[DFT (r2SCAN)] Ti2AlC MAX phase, isolated Mn impurity (remark: it replaces Al; with a chemical potential of -0.83 eV for the replaced atom): heat of solution from its element = 0.51 eV
[r2SCAN with HSE06 band edges] YAl3N4 (yttrium aluminum nitride) (space group Cm, #8), carbon on the nitrogen site (C_N), site 2a: 0.57 0 0.27: zero phonon line (hole capture at charge -1) = 2.26 eV, relaxation energy (hole capture at charge -1) = 0.56 eV, mean phonon energy (hole capture at charge -1) = 67 meV, lower bound on the Huang Rhys factor (hole capture at charge -1) = 8.4, classical barrier to nonradiative capture (hole capture at charge -1) = 1.28 eV, emission peak if radiative (hole capture at charge -1) = 1.70 eV
[DD-RSH-CAM] Cs2BeF4 (cesium tetrafluoroberyllate) (space group P21/c, #14), fluorine monovacancy (V_F), atomic position 4e: 0.03, 0.66, 0.42: transition level above valence band (+1/0) = 10.24 eV, transition level below conduction band (+1/0) = 2.44 eV, transition level above valence band (0/-1) = 11.55 eV, transition level below conduction band (0/-1) = 1.13 eV
[DFT (r2SCAN)] AgInCr4Se8 (silver indium chromium selenide) (space group F-43m, #216), (110) face, top layer a half-occupied layer of Se, then Cr and, on the other side, top layer a half-occupied layer of Se, then AgInCr2Se4: mean surface energy = 0.80 J/m², mean tensile surface stress averaged over directions = -0.2 N/m